1. α-cristobalite SiO₂(101) with a single-silanol density of 4.9 nm⁻², reaction O-BH2* + H2O → O-BH(OH)* + H2 (co-reactant's ligand exchange; following O-H* + BH3 → O-BH2* + H2; the grafted B is bonded to one O of the surface), lateral cell size 1.63 nm²: transition-state theory on rev-vdW-DF2//r2SCAN+rVV10 (remark: r2SCAN+rVV10 missed its lab check on barriers) log10 of the rate of crossing the barrier in s⁻¹ (from the gas at 1 Torr, per free site, 100 °C) 2.7, log10 of the rate of crossing the barrier in s⁻¹ (from the gas at 1 Torr, per free site, 200 °C) 2.2, log10 of the rate of crossing the barrier in s⁻¹ (from the gas at 1 Torr, per free site, 300 °C) 1.8, log10 of the rate of crossing the barrier in s⁻¹ (from the gas at 1 Torr, per free site, 400 °C) 1.5, log10 of the rate constant of crossing the barrier in s⁻¹ (from the adsorbed state, 100 °C) 4.6, log10 of the rate constant of crossing the barrier in s⁻¹ (from the adsorbed state, 200 °C) 6.1
2. Ge(111), with one H on each top Ge atom, etch step (*Ge)3GeH + MeOH(g) → (*Ge)3Ge(OCH3) + H2(g) (MeOH replacing H), 1.25 nm² cell: transition-state theory on HSE06-D3(BJ)//r2SCAN+rVV10 with a CCSD(T) cluster correction (remark: r2SCAN+rVV10 missed its lab check on barriers) log10 of the rate of crossing the barrier in s⁻¹ (from the gas at 1 Torr, per free site, 25 °C) -26.6, log10 of the rate of crossing the barrier in s⁻¹ (from the gas at 1 Torr, per free site, 250 °C) -14.4, log10 of the rate of crossing the barrier in s⁻¹ (from the gas at 1 Torr, per free site, 600 °C) -7.7, log10 of the rate constant of crossing the barrier in s⁻¹ (from the adsorbed state, 25 °C) -19.3, log10 of the rate constant of crossing the barrier in s⁻¹ (from the adsorbed state, 250 °C) -6.1
3. (100) silicon with a 2×1 dimer reconstruction and every dimer atom singly F-terminated, etch step (*Si)2SiF2 + Cl2(g) → (*Si)SiClF2 + *SiCl (Cl2 breaking the Si-Si back bond; once the site has reacted with 1 F2), 1.18 nm² slab model: transition-state theory on r2SCAN+rVV10 (remark: this method missed its lab check on barriers; a lower path may exist; for an etchant aimed at that atom, though a free one may go elsewhere) log10 of the rate of crossing the barrier in s⁻¹ (from the gas at 1 Torr, per free site, 25 °C) -3.7, log10 of the rate of crossing the barrier in s⁻¹ (from the gas at 1 Torr, per free site, 250 °C) -1.1, log10 of the rate of crossing the barrier in s⁻¹ (from the gas at 1 Torr, per free site, 600 °C) 0.5, log10 of the rate constant of crossing the barrier in s⁻¹ (from the adsorbed state, 25 °C) 2.4, log10 of the rate constant of crossing the barrier in s⁻¹ (from the adsorbed state, 250 °C) 6.4, log10 of the rate constant of crossing the barrier in s⁻¹ (from the adsorbed state, 600 °C) 8.6